GeS2 (germanium(IV) sulfide) (No. 122), F substituting for S by r2SCAN with HSE06 band edges -> (+1/0) charge transition level above the VBM 1.81 eV, (+1/0) charge transition level below the CBM 1.89 eV, (0/−1) charge transition level above the VBM 1.98 eV, (0/−1) charge transition level below the CBM 1.72 eV